First-principles data

According to transition-state theory on HSE06-D3(BJ)//r²SCAN+rVV10, the reaction [C2H3O2]* + HfCpCl3 → Cl* + [C2H3O2]Hf(C5H5)Cl2 (HfCpCl3 = trichloro(cyclopentadienyl)hafnium) at a full inhibitor layer of acetic acid (bound by AcOH + NH2* → C2H3O2* + NH3; 4.3 per nm²), less one molecule per cell, on non-crystalline Si3N4 with 4.3 surface NH2 and 4.3 surface NH per square nanometer (1.16 nm² surface unit cell, gas-phase pressure of 10 Pa) (remark: not checked against measurements; its edge-sharing tetrahedra may be unusually reactive; one patch of a glass that a learned potential made; the slab has a lower form; with estimated vibrations) has a common logarithm of the forward reaction rate coefficient (per second, from the adsorbed state) at 250 °C of -7.8.